Simulation summary

According to r2SCAN+rVV10, the band of the O-H stretch of weakly hydrogen-bonded OH bonded to Si (the lower in wavenumber of 2 such; one mode per cell) at the reacting site before the step O-HfCl3* + NH3 → O-HfCl2(NH2)* + HCl (earlier: HfCl4 binds at O-H and loses Cl as HCl) on α-cristobalite SiO2(101) with 4.9 single silanols per nm² (1.6 nm² cell) (remark: such values missed their lab check in r2SCAN+rVV10) has a harmonic wavenumber of 3634 cm-1 and a harmonic wavenumber with D in place of H of 2647 cm-1.